Computed values

IrNiCu2 (Pmm2) by GGA-PBEsol => lowest zone-center optical phonon frequency (negative if imaginary) 107.4 1/cm, electron-phonon coupling constant λ 0.334, electron mean free path at 300 K 5.348 nm
SrPtAuIn (R3m) by r²SCAN => lattice parameter along the a axis 4.674 Å, unit-cell edge length c 15.62 Å, theoretical density 10.02 g/cm^3, ⟨d_NN⟩ 2.844 Å
VTa₃Nb₂C₃ (P3m1) by LDA => volume 12.9 Å³/atom
ordered Sr₀.₅Ca₀.₅Cd (Amm2) by r²SCAN => resistivity ρ at 300 K 29.9 micro-ohm cm